First-principles data

Within PBEsol on rescaled r2SCAN geometries, one O atom captured by the Zr monovacancy in zirconium silicide (ZrSi2) (space group Cmcm) (O next to 2 Si) (remark: not checked against measurements) is found to have a binding energy of interstitial O to the vacancy (positive if they attract, without zero-point energy) of 0.84 eV and a binding energy of interstitial O to the vacancy (positive if they attract, with zero-point energy from r2SCAN) of 0.85 eV.